DFT results

formula & space group & case & theory & remark & result \\
\hline
amorphous InGaZnO$_{4}$ & - & O atom (bonded to 1 Ga and 3 Zn; to 1 Ga and 2 Zn without the defect; 3.26 Å from the defect) at an O vacancy holding one H (charge +1; as H on metal; the missing O was bonded to 1 In, 1 Ga and 2 Zn; nearest metals Ga at 1.9 Å, Zn at 2.3 Å, Zn at 2.4 Å, In at 2.5 Å and Zn at 3.2 Å) & r2SCAN meta-GGA & not checked against measurements; a learned potential made the glass; without the cell's charged background, about 0.2 eV higher per unit of positive charge; with the core hole its sign may differ & initial-state O 1s core-level binding energy shift relative to the O average in the defect-free film -0.03 eV; initial-state contribution to the O 1s binding energy shift, referenced to the same atom with no defect present 0.25 eV \\
an isolated pair of neutral K and Cr atoms & - & lowest electronic state found, positive if the Cr end is positive & scalar-relativistic r2SCAN & - & dipole moment at a separation of 1.1 Å 1.06 D; dipole moment at a separation of 1.2 Å 0.81 D; dipole moment at a separation of 1.3 Å 0.18 D; dipole moment at a separation of 1.4 Å -0.60 D; dipole moment at a separation of 1.5 Å -4.97 D; dipole moment at a separation of 1.6 Å -5.17 D \\
Ta & Im$\bar{3}$m, #229 & free-standing [100] nanowire (d = 1.52 nm), 33 atoms per repeat & PBEsol on rescaled r2SCAN geometries & a slightly lower magnetic state may exist & electronic density of states at the Fermi energy, N(E$_{F}$) 1.20 states/(eV atom) \\
the reaction CH3NCH* → CH3NC* + H* on Cu(111) & - & - & rev-vdW-DF2 & - & C-H bond length in the transition state (breaking bond) 1.35 Å; abs(ν$_{imag}$) at the TS, rigid slab 343 cm⁻¹; q$_{Bader}$(ads) at the TS -0.38 e; zero-point energy correction to the forward activation energy -0.18 eV \\
the reaction Ir(EtCp)(cod)* → Ir(cyclo[C(CHCH3)CHCHCHCH])(cod)* + H* on Ir(111) precovered with 7.4 O per nm² & - & 1.61 nm² cell, cod: 1,5-cyclooctadiene & rev-vdW-DF2 & this method missed its lab check on clean surfaces' barriers & apparent activation barrier, referenced to the gas-phase reactant -0.06 eV \\
Ru & P6$_{3}$/mmc, #194 & molybdenum impurity atom on the (0001) facet, unreconstructed, with the B step (close-packed, with a triangular microfacet), on the vicinal (01-19) surface with terraces 10.5 Å wide on average, between A and B steps in turn, one Mo per 8.1 Å of step, with Mo in place of a top-layer Ru atom in the terrace's middle & RPBE on rescaled PBEsol geometries & - & μ(Mo) 0.0 Bohr magnetons \\
pair of neutral Sb and Os atoms in vacuum & - & lowest electronic state found & scalar-relativistic r2SCAN & - & highest occupied molecular orbital energy at a separation of 0.9 Å -4.13 eV; highest occupied molecular orbital energy at a separation of 1 Å -4.56 eV; highest occupied molecular orbital energy at a separation of 1.1 Å -4.39 eV; highest occupied molecular orbital energy at a separation of 1.2 Å -4.08 eV; highest occupied molecular orbital energy at a separation of 1.3 Å -3.69 eV; highest occupied molecular orbital energy at a separation of 1.4 Å -4.67 eV \\
bare (110) face of molybdenum & - & reaction MoO2Cl2 → MoOCl2* + O* at a full inhibitor layer of butanoic acid (bound by nPrCOOH → C4H7O* + O* + ½ H2; 3.9 per nm²), 1.54 nm² cell, gas at 10 Pa & transition-state theory on rev-vdW-DF2//r2SCAN+rVV10 & not checked against measurements; a lower path may exist; from a constrained structure, not a true saddle; the inhibitors move aside, over an unknown barrier; the rate leaves out the wait in a deeper state, so may be far too fast; the top may be a constrained point on the way into the layer; with estimated vibrations & log10 of the site-normalised net rate (s⁻¹) at 250 °C, parallel reactions not considered -0.3; log10 of the site-normalised net rate (s⁻¹) at 400 °C, parallel reactions not considered -0.8; log10 of the site-normalised net rate (s⁻¹) at 550 °C, parallel reactions not considered -3.1 \\
unsupported (0001) nanosheet of 10 cation layers taken from the wurtzite polymorph of AlN (P6_3mc) & - & 2×2 cell, with 3 × (F⁻ added on the positive face and H⁺ added on the negative face) per 33 Å² cell & r2SCAN+rVV10 & not checked against measurements & percentage change from bulk in the separation of cation layers 7 and 8 (labelled from the positively polarised face) 0.4 %; percentage change from bulk in the separation of cation layers 8 and 9 (labelled from the positively polarised face) 0.4 %; percentage change from bulk in the separation of cation layers 9 and 10 (labelled from the positively polarised face) 0.5 % \\
gaseous SiFBrI & - & name: bromofluoroiodosilyl radical & PBE0-D3(BJ)//ωB97X-D3(BJ) & - & adiabatic IP 7.81 eV \\
monoclinic ZrO$_{2}$($\bar{1}$11), hydroxylated (4.5 bridging OH per nm²) & - & reaction C4H9S* → C4H8 + S* + H* at a full inhibitor layer of butanethiol (bound by BuSH + OH* → C4H9S* + H2O; 3.0 per nm²), 1.33 nm² cell & transition-state theory on r2SCAN+rVV10 & this method missed its lab check on layers' densities and losses; the loss may only thin the layer; with estimated vibrations & log10 of the site-normalised net rate (s⁻¹) at 150 °C, parallel reactions not considered -12.6; log10 of the site-normalised net rate (s⁻¹) at 250 °C, parallel reactions not considered -7.7; log10 of the site-normalised net rate (s⁻¹) at 350 °C, parallel reactions not considered -4.3; log10 of the site-normalised net rate (s⁻¹) at 450 °C, parallel reactions not considered -1.9 \\
bixbyite In2O3 & Ia-3 & Ni on In's site, charge -1, spin 1, on the In site with 6 O at a mean 2.18 Å, about S6 symmetry, nucleus: O with 4 In at 2.13 to 2.23 Å, 4.55 Å from the atom with the most spin, mean of 6 alike & r2SCAN on HSE06 geometries & - & ¹⁷O NQCC 1.46 MHz; spin-up minus spin-down electron count in the atom's Voronoi cell 0.002 electrons \\